First-principles data

## isolated W adatom on Ru(0001) with 0.25 ML of W substituted into the surface layer
r2SCAN+rVV10 results
remark: this method missed its lab check on metal adatoms; the added element's arrangement is assumed
adatom adsorption energy, E_ads = E(slab+atom) − E(slab) − E(atom): -7.015 eV

## HfSiO4 [I41/amd], F on O's site next to La on Hf's site, charge 0, Cs symmetry, local vibrational mode: the only one, mainly a stretch of Si-F, in a phonon gap
DFT (r2SCAN) results
remark: its lab check passed, but had no case like this
harmonic frequency shift on substituting ³⁰Si for ²⁸Si at a neighboring site 1.64 Å from the defect F atom: -8.1 cm^-1

## ZrC [Fm-3m], substitutional Pt on the C site, Δμi ≤ 0 and vacancy E_f ≥ 0 as the only bounds on the rich limits, no limits from other compounds
DFT (r2SCAN) results
remark: not checked against measurements
heat of solution of bulk platinum at the Zr-rich limit: 2.10 eV
heat of solution of bulk platinum at the C-rich limit: 3.25 eV

## otherwise H-capped (2×2) InN(0001) bearing adatoms of nitrogen, reaction SiH3* + H* → SiH4(g) (recombinative desorption) at an adatom and the nearest rest atom (N-SiH3 and In-H), 1.30 nm² supercell
HSE06-D3(BJ)//r2SCAN+rVV10 results
remark: not checked against measurements; the reference surface relaxed to a lower form
reaction energy with products still adsorbed: 2.96 eV

## InGaZnO4 (amorphous, low density, 4.75 g/cm³), In atom (bonded to 6 O; to 5 O without the defect; 2.99 Å from the defect) at interstitial H (charge -1; as a hydroxyl; nearest metals Zn at 2.6 Å, Zn at 2.7 Å, In at 3.0 Å, Ga at 3.5 Å and In at 3.8 Å)
DFT (r2SCAN) results
remark: such values missed their lab check, which had only other elements; a learned potential made the glass; the structure isn't a minimum in HSE06; metals trap two of the electrons, and in HSE06 such forms are almost never as stable as charge +1; includes a lasting rearrangement of the glass
¹¹⁵In C_Q: -290 MHz
EFG asymmetry parameter η: 0.83

## a-ZnSnO3, reaction Zn-O + NH3 → Zn-NH2 + H-O of one molecule with one Zn-O bond, 3 typical bonds, averaged
rev-vdW-DF2 on r2SCAN+rVV10 geometries results
remark: barely checked against measurements; a learned potential made the glass; probably about 0.2 eV too low, to judge by coupled cluster on molecules; the search is unsure in glasses with a metal; at some sites it includes a lasting rearrangement of the glass; at some sites the energy may include a settling of the glass
ETS (vs. free gas + empty glass): 1.97 eV

## Cl_ad on RuAl(110) (mixed Al/Ru termination), chlorine in the energetically favored site, area density 1.3 nm⁻²
rev-vdW-DF2 results
Cl height above the topmost atoms of the clean surface: 1.90 Å
d_min(Cl–Al): 2.43 Å
d_min(Cl–Ru): 2.49 Å
net Bader charge of Cl: -0.61 e

## a-Al3O3N, reaction Al-O + HBr → Al-Br + H-O of one molecule with one Al-O bond, single representative site, d(Al–O) = 1.76 Å, attacked Al coordination: 2 O + 2 N, leaving O coordination: 3 Al, ∠Al–O–Al = 93° and 137° to the breaking bond
transition-state theory on r2SCAN+rVV10 results
remark: not checked against measurements; a learned potential made the glass; other bonds change too; the attacked bond doesn't fully break; no tunnelling or back reaction
log10 of the pre-exponential factor in s⁻¹ at 25 °C, including the zero-point contribution: 13.9
log10 of the pre-exponential factor in s⁻¹ at 400 °C, including the zero-point contribution: 13.5
log10 of the pre-exponential factor in s⁻¹ at 900 °C, including the zero-point contribution: 13.4

## HfO2:Sc (12.5 cat%) in the monoclinic P21/c phase with compensating V_O on 3.12% of sites, 0% biaxial strain relative to the polar phase's (001) plane, lowest-energy orientation for this phase, one Hf28Sc4O62 SQS cell
r2SCAN+rVV10 results
remark: not checked against measurements
theoretical band gap (counting any defect levels): 4.0 eV

## amorphous In-Ga oxide (In:Ga = 2:1), Ga atom (neighbours O at 1.87, 1.88, 1.90, 2.02 and 2.03 Å; nearest metal In at 3.27 Å), defect-free, quenched sample 5
DFT (r2SCAN) results
remark: not checked against measurements; a learned potential made the glass
Ga 1s binding energy shift without final-state effects, relative to the Ga average in the defect-free film: 0.13 eV

## O monovacancy near the interface of ZnO(11-20) capped with amorphous Al2O3, 2.3 Å into the ZnO from interface 1, total charge +2, reaction: H in the O vacancy + H on a nearby anion → the vacancy + H2
hybrid DFT (HSE06) results
remark: one path at one site in one model; the end was held apart, and is no minimum; the H2 is bound to the site; a doubtful saddle; no saddle lies above both ends; not checked against measurements
reverse barrier: 0.00 eV

## amorphous In-Ga-Zn oxide (In:Ga:Zn = 3:1:2), Zn atom (bonded to 4 O; 3.98 Å from the defect) at interstitial H (charge -1; as a hydroxyl; nearest metals Zn at 2.6 Å, In at 2.8 Å, Ga at 2.8 Å, In at 2.8 Å and Zn at 2.9 Å)
DFT (r2SCAN) results
remark: such values missed their lab check; a learned potential made the glass; it may ionize in a larger cell; metals trap two of the electrons, and in HSE06 such forms are almost never as stable as charge +1
zinc-67 quadrupolar coupling C_Q: 19.6 MHz
EFG asymmetry parameter η: 0.82

## amorphous 5:1:3 indium-gallium-zinc oxide, O atom (bonded to 4 In; 2.89 Å from the defect) at an O vacancy (charge 0; the missing O was bonded to 2 In and 2 Zn; nearest metals Zn at 1.6 Å, Zn at 1.7 Å, In at 2.0 Å, In at 2.3 Å and Ga at 3.3 Å)
HSE06 on r2SCAN geometries results
remark: such values missed their lab check; a learned potential made the glass; the structure isn't a minimum in HSE06
¹⁷O quadrupole coupling constant (C_Q): 3.17 MHz

## Ge(100)(2×1) with 0.5 ML SH and 0.5 ML H paired on each dimer, with SH confined to one side of the row, surface S atom (bonded to Ge, and to Mo of the adsorbate; 0.1 Å above the adsorbate-free surface's top heavy atom) beside the adsorbed product of the step S-H* + MoO2Cl2 → S-MoO2Cl* + HCl, at a coverage of 0.78/nm²
r2SCAN+rVV10 results
remark: the product may have lower forms
d(S–Ge): 2.30 Å
substrate–adsorbate bond distance d(S–Mo): 2.26 Å

## the reaction MoOCl4* → MoOCl3* + Cl* on Si-terminated Mo3Si(110) precovered with 17.7 Mo per nm², 1.35 nm² cell
RPBE//rev-vdW-DF2 results
saddle-point energy with respect to the gaseous reactant: -5.62 eV
change in transition-state energy from the clean surface, with both energies relative to the gas: -4.00 eV

## pristine tungsten (110) substrate, surface W atom (bonded to 10 W, and to As of the adsorbate; 0.1 Å above the adsorbate-free surface's top heavy atom) beside intact adsorbed AsH3, at a coverage of 0.88/nm²
PBEsol ΔSCF on r2SCAN+rVV10 geometries results
remark: its lab check passed, but had no case like this; at best metastable, as a reacted form is lower
binding energy of the W 4f7/2 photoemission line (zero at the Fermi level, calibrated using one measured line): 31.08 eV
W 4f7/2 core-level shift with respect to the substrate line: -0.31 eV